Calculated properties

Compound	System	Theory	Remark	Pd 3d5/2 core-level binding energy relative to EF (calibrated against one experimental peak) [eV]	Binding energy offset of the palladium 3d5/2 photoemission peak from the substrate's own peak [eV]
clean Pd(111) surface	surface Pd atom (bonded to 9 Pd, and to N of the adsorbate; 0.1 Å above the adsorbate-free surface's top heavy atom; one of 2 alike) beside the adsorbed product of the step N2H4 → NHNH2* + H* (N2H4 dissociates at a bond to H), surface coverage 0.95 nm⁻²	PBEsol ΔSCF on r²SCAN+rVV10 geometries	the product may have lower forms	335.51	0.42